tetragonal NaLaCr₂O₈ (space group I4̄m2) by r²SCAN → nearest neighbours (Cr–O) 1.64 Å, nearest neighbours (La–O) 2.45 Å, nearest neighbours (Na–O) 2.47 Å
Ti6RhGa5 (space group Immm) by r²SCAN → nearest neighbours (Ti–Ga) 2.74 Å, nearest neighbours (Ti–Rh) 2.75 Å, nearest neighbours (Ga–Ga) 2.78 Å
orthorhombic NH₄Sn(HPO₄)F (space group Pnma) by r2SCAN+rVV10 → nearest neighbours (H–O) 1.01 Å, nearest neighbours (N–H) 1.02 Å, nearest neighbours (P–O) 1.52 Å, nearest neighbours (H–F) 1.74 Å, nearest neighbours (Sn–F) 2.06 Å
tetragonal MnFeSn₄ (space group I422) by r²SCAN → nearest neighbours (Mn–Fe) 2.70 Å, nearest neighbours (Fe–Sn) 2.84 Å
Y2Cu4Ga3Sn (space group P-4m2) by r²SCAN → nearest neighbours (Cu–Ga) 2.35 Å, nearest neighbours (Cu–Sn) 2.56 Å, nearest neighbours (Y–Ga) 3.15 Å
cubic Ra₂NiTaO₆ (space group Fm3̄m) by r2SCAN+U → nearest neighbours (Ta–O) 2.00 Å, nearest neighbours (Ni–O) 2.11 Å, nearest neighbours (Ra–O) 2.90 Å
Sn4PoSe3 (space group Pm) by r2SCAN+rVV10 → nearest neighbours (Sn–Se) 2.74 Å, nearest neighbours (Sn–Po) 3.00 Å
monoclinic KAgHfSeS₂ (space group P2₁/m) by r²SCAN → nearest neighbours (Ag–S) 2.49 Å, nearest neighbours (Hf–S) 2.59 Å, nearest neighbours (Hf–Se) 2.64 Å, nearest neighbours (K–S) 3.20 Å
monoclinic La₂ZnSe₄ (space group P2₁/m) by r2SCAN+rVV10 → nearest neighbours (Zn–Se) 2.40 Å, nearest neighbours (La–Se) 2.95 Å
tetragonal WCrIr₆ (space group P4/mmm) by r²SCAN → nearest neighbours (Ir–Ir) 2.71 Å, nearest neighbours (Cr–Ir) 2.72 Å, nearest neighbours (W–Ir) 2.72 Å
MgAg4Zn5 (space group P4/mmm) by r²SCAN → nearest neighbours (Ag–Zn) 2.69 Å, nearest neighbours (Mg–Zn) 2.80 Å
rhombohedral UNBr (space group R3̄m) by r2SCAN+rVV10 → nearest neighbours (U–N) 2.27 Å, nearest neighbours (U–Br) 3.03 Å
SbO2(OH) (space group Fdd2) by r²SCAN → nearest neighbours (O–H) 0.97 Å, nearest neighbours (Sb–O) 1.92 Å
hexagonal Sr₅H(PO₄)₃ (space group P6₃/m) by r²SCAN → nearest neighbours (P–O) 1.54 Å, nearest neighbours (Sr–H) 2.42 Å, nearest neighbours (Sr–O) 2.49 Å
rhombohedral Sc₃Fe₈Zn (space group R3m) by r²SCAN → nearest neighbours (Fe–Fe) 2.44 Å, nearest neighbours (Sc–Fe) 2.83 Å, nearest neighbours (Fe–Zn) 2.86 Å
ZrMo3Fe8 (space group P3m1) by r²SCAN → nearest neighbours (Fe–Fe) 2.40 Å, nearest neighbours (Mo–Fe) 2.72 Å, nearest neighbours (Zr–Fe) 2.85 Å
monoclinic KNaAs₂O₆ (space group C2/c) by r²SCAN → nearest neighbours (As–O) 1.63 Å, nearest neighbours (Na–O) 2.34 Å, nearest neighbours (K–O) 2.67 Å
trigonal TlCeMgBr₆ (space group P3̄1c) by r2SCAN+U → nearest neighbours (Mg–Br) 2.70 Å, nearest neighbours (Ce–Br) 2.93 Å, nearest neighbours (Tl–Br) 3.33 Å
CaZnP (space group C2/m) by r²SCAN → nearest neighbours (Zn–P) 2.48 Å, nearest neighbours (Ca–P) 2.87 Å
tetragonal Ti₅NbBi₂ (space group P4̄m2) by r²SCAN → nearest neighbours (Ti–Ti) 2.63 Å, nearest neighbours (Ti–Nb) 2.66 Å, nearest neighbours (Ti–Bi) 2.94 Å
tetragonal Y₅In₄Ga (space group P4/mmm) by r²SCAN → nearest neighbours (Y–Ga) 3.12 Å, nearest neighbours (Y–In) 3.24 Å
tetragonal Sr₂Rh₅InSi₂ (space group P4/mbm) by r²SCAN → nearest neighbours (Rh–Si) 2.38 Å, nearest neighbours (Rh–In) 2.90 Å, nearest neighbours (Sr–Si) 2.94 Å
cubic Ba₄Ag (space group Pm3̄m) by r²SCAN → nearest neighbours (Ba–Ag) 3.33 Å, nearest neighbours (Ba–Ba) 4.71 Å
rhombohedral KTl₂BiI₆ (space group R3) by r2SCAN+rVV10 → nearest neighbours (Bi–I) 3.08 Å, nearest neighbours (K–I) 3.38 Å, nearest neighbours (Tl–I) 3.46 Å